Simulation summary

AuCa2Cu9 (Cmmm, No. 65) | DFT (r2SCAN) | intrinsic resistivity at 300 K: 7.0 μΩ cm
HgK (P-1, No. 2) | DFT (PBEsol) | intrinsic resistivity at 300 K: 45.2 μΩ cm
Au5K (P6/mmm, No. 191) | DFT (r2SCAN) | intrinsic resistivity at 300 K: 11.2 μΩ cm
AgHfIr2Mg2 (P4/mmm, No. 123) | DFT (PBEsol) | intrinsic resistivity at 300 K: 8.9 μΩ cm
PrAuAl (Pnma) | DFT (r2SCAN) | intrinsic resistivity at 300 K: 87.4 μΩ cm
Al2CaGe2Zn2 (P-3m1, No. 164) | DFT (r2SCAN) | intrinsic resistivity at 300 K: 25.4 μΩ cm
B6Nb5Ni2Tc (Amm2, No. 38) | DFT (PBEsol) | intrinsic resistivity at 300 K: 31.5 μΩ cm
B4CoMg (Cmmm, No. 65) | DFT (PBEsol) | intrinsic resistivity at 300 K: 18.8 μΩ cm